DFT results

When Re at the Mn position ($\mathrm{Re_{Mn}}$) in orthorhombic rubidium permanganate (Pnma, No. 62) (substitution level 1/4) is calculated with r²SCAN+rVV10, the calculated maximum bandgap in the neighbourhood of the Fermi energy is 2.410 eV and the calculated highest occupied to lowest unoccupied eigenvalue gap is 2.410 eV. We ran EAM (force field) on tetragonal Mo$_{3}$Ta$_{5}$ (P4/mmm, No. 123) and found that its G$_{Hill}$ is 80.99 GPa, its Hill Young's modulus E$_{H}$ is 215.2 GPa, its elastic tensor component C$_{11}$ is 289.5 GPa, its elastic tensor component C$_{12}$ is 168.8 GPa, its elastic tensor component C$_{13}$ is 166.2 GPa and its elastic tensor component C$_{33}$ is 304.8 GPa. We ran r²SCAN+SOC on the (100) surface plane of tetragonal SnRu$_{2}$U$_{2}$ (P4/mbm, No. 127) (7.5 Å thick layer) and found that its calculated bandgap is 0.00 eV. When trigonal Mn$_{3}$Se$_{4}$Te$_{2}$ (P3m1, No. 156) is calculated with rMS-RPBEl, the density of states within about 0.4 eV of the Fermi energy is 0.353 states/eV per atom, the electron spin polarization in an energy window around E$_{F}$ is 68.14 % and the largest on-site spin moment is 3.441 μ_B.